Calculated properties

crystal	symmetry	case	theory	remark	result	measured
Al1 Au1 B7 Ru3	Pm, no. 6	-2% biaxial strain in the (001) plane	DFT (PBEsol)	-	volume 10.0 A^3/atom	-
Ti3AlSi	Pm-3m	-	DFT (PBE)	-	enthalpy of formation 0.12 eV per atom	-
Ag1 Nb2 Ru3	R-3m, no. 166	-	DFT (PBE)	-	volume 16.1 A^3/atom	-
CoNiSi2	P4mm	on the lattice of PtNiSi2	DFT (LDA)	-	nearest-neighbor distance averaged over all atoms 2.396 Å; average Co-site bond length (6 nearest neighbors) 2.427 Å	-
As1 In2 P1	P-4m2, no. 115	-	DFT (PBE)	-	calculated direct gap Eg,dir 0.312 eV	-
TiO2-II	-	-1% uniaxial strain along [010]	DFT (PBE)	-	d_max from Ti to its first coordination shell 2.112 Å; mean ε_trans 0.292 %	-
Mg3 S1 Se2	I-4m2, no. 119	-	DFT (PBE)	doubtful	directional harmonic mean hole mass ⟨1/mh*⟩⁻¹ 0.610 m_e	-
Bi1 Sb1 Sn1 Te4	-	2D slab	DFT (LDA)	-	electron affinity 4.47 eV	-
cassiterite (SnO2)	-	+2% biaxial strain in the (001) plane	DFT (PBEsol)	-	calculated direct gap Eg,dir 0.953 eV	unstrained SnO2 (rutile, P42/mnm): band gap 3.5 eV
O1 V1	R-3m, no. 166	+1% uniaxial strain along [0001], other dimensions held	mBJ	-	largest on-site spin moment 2.462 μB	-
LaPd2As2	I4/mmm	-2% biaxial strain in the (001) plane	DFT (LDA)	-	εzz (z normal to the (001) plane) 2.620 %	-
Al1 In1 Sb2	Cm, no. 8	+2% uniaxial strain along [001], other dimensions held	DFT (PBE)	-	directional harmonic mean hole mass ⟨1/mh*⟩⁻¹ 0.080 m_e	-